According to transition-state theory on rev-vdW-DF2//r²SCAN+rVV10, the reaction [CHO2]* + HfCp(NMe2)3 → NMe2* + [CHO2]Hf(C5H5)(NMe2)2 (HfCp(NMe2)3 = (cyclopentadienyl)tris(dimethylamido)hafnium) at a full inhibitor layer of HCOOH (bound by HCOOH + OH* → CHO2* + H2O; 4.1 per nm²), less one molecule per cell, on OH-terminated amorphous SiO2 (4.1 OH nm⁻²) (1.45 nm² cell, gas at 10 Pa) (remark: not checked against measurements; from a constrained structure, not a true saddle; one patch of a glass that a learned potential made; the separated products may be too high; the slab has a lower form; with estimated vibrations) has a log10 of the net rate per site in s⁻¹, ignoring competing reactions (150 °C) of -5.7, a log10 of the net rate per site in s⁻¹, ignoring competing reactions (250 °C) of -5.6 and a log10 of the net rate per site in s⁻¹, ignoring competing reactions (350 °C) of -5.5.
According to transition-state theory on ωB97M-V//r²SCAN+rVV10, the reaction O-H* + Mo(cht)(CO)3 → O-Mo(CO)3(cht·H)* (Mo(cht)(CO)3 = tricarbonyl(cycloheptatriene)molybdenum) on β-Si3N4(0001) slab carrying 6.0 OH and 6.0 NH surface groups per nm² (1.50 nm² cell, gas at 10 Pa) (remark: r2SCAN+rVV10 missed its lab check on sticking probabilities; the product can fall back, so it assumes a further step that takes 1 s; the slab has a lower form; with estimated vibrations) has a log10 of the net rate per site in s⁻¹, ignoring competing reactions (150 °C) of -9.8, a log10 of the net rate per site in s⁻¹, ignoring competing reactions (250 °C) of -8.7, a log10 of the net rate per site in s⁻¹, ignoring competing reactions (350 °C) of -9.5 and a log10 of the net rate per site in s⁻¹, ignoring competing reactions (450 °C) of -10.4.
At the transition-state theory on optB88-vdW//r²SCAN+rVV10 level, the reaction [C5H7O2]* + MoCl5 → Cl* + [C5H7O2]MoCl4* at a full inhibitor layer of acetylacetone (enol) (bound by Hacac → C5H7O2* + ½ H2; 2.5 per nm²) on bare ruthenium(0001) (1.57 nm² cell, gas at 10 Pa) (remark: not checked against measurements; from a constrained structure, not a true saddle; the adsorbed precursor is ionized, so this holds only at about one per cell; the product can fall back, so it assumes a further step that takes 1 s; the top may be a constrained point on the way into the layer; with estimated vibrations) shows a log10 of the net rate per site in s⁻¹, ignoring competing reactions (250 °C) of 2.8, a log10 of the net rate per site in s⁻¹, ignoring competing reactions (400 °C) of 1.3 and a log10 of the net rate per site in s⁻¹, ignoring competing reactions (550 °C) of -1.4.
According to transition-state theory on r²SCAN+rVV10, the reaction Ru(dmbd)(CO)3 → Ru(CO)3* + dmbd* (Ru(dmbd)(CO)3 = tricarbonyl(2,3-dimethylbutadiene)ruthenium) at a full inhibitor layer of ethanol (bound by EtOH → C2H5O* + ½ H2; 6.7 per nm²) on bare TiN(100) (1.78 nm² cell, gas at 10 Pa) (remark: not checked against measurements; from a constrained structure, not a true saddle; the final products' energy is unknown; with estimated vibrations) has a log10 of the net rate per site in s⁻¹, ignoring competing reactions (150 °C) of -49.9, a log10 of the net rate per site in s⁻¹, ignoring competing reactions (250 °C) of -41.1 and a log10 of the net rate per site in s⁻¹, ignoring competing reactions (350 °C) of -35.0.
At the transition-state theory on optB88-vdW//r²SCAN+rVV10 level, the reaction MoCl5 → MoCl4* + Cl* at a full inhibitor layer of butylphosphonic acid (bound by BuPO3H2 + OH* → PC4H10O3* + H2O; 5.4 per nm²) on OH-terminated amorphous Al2O3 (7.2 OH nm⁻²) (1.11 nm² cell, gas at 10 Pa) (remark: not checked against measurements; from a constrained structure, not a true saddle; one patch of a glass that a learned potential made; the final products' energy is unknown; the reference layer relaxed to a lower form; the slab has a lower form; with estimated vibrations) shows a log10 of the net rate per site in s⁻¹, ignoring competing reactions (250 °C) of -92.2, a log10 of the net rate per site in s⁻¹, ignoring competing reactions (400 °C) of -72.2 and a log10 of the net rate per site in s⁻¹, ignoring competing reactions (550 °C) of -59.4.
According to transition-state theory on r²SCAN+rVV10, the reaction Hf(NMe2)4 → HfC6H18N3* + C2H6N(H)* (in which the surface's O-H bond parts, with what it took from the surface in brackets; Hf(NMe2)4 = tetrakis(dimethylamido)hafnium) on HfO2(-111) (monoclinic, hydroxylated, terminal OH 2.3/nm², bridging OH 2.3/nm²) (1.31 nm² cell, gas at 10 Pa) (remark: this method missed its lab check on sticking probabilities; with estimated vibrations) has a log10 of the net rate per site in s⁻¹, ignoring competing reactions (150 °C) of -0.8, a log10 of the net rate per site in s⁻¹, ignoring competing reactions (250 °C) of 1.8, a log10 of the net rate per site in s⁻¹, ignoring competing reactions (350 °C) of 3.4 and a log10 of the net rate per site in s⁻¹, ignoring competing reactions (450 °C) of 3.7.
According to transition-state theory on r²SCAN+rVV10, the reaction Si2Cl6 → Si(SiCl3)Cl2* + Cl* at a full inhibitor layer of butanethiol (bound by BuSH → C4H9* + S* + ½ H2; 2.7 per nm²), less one molecule per cell, on bare tungsten(110) (1.48 nm² cell, gas at 10 Pa) (remark: not checked against measurements; the product can fall back, so it assumes a further step that takes 1 s; with estimated vibrations) has a log10 of the net rate per site in s⁻¹, ignoring competing reactions (250 °C) of 4.1, a log10 of the net rate per site in s⁻¹, ignoring competing reactions (400 °C) of 2.6 and a log10 of the net rate per site in s⁻¹, ignoring competing reactions (550 °C) of -0.5.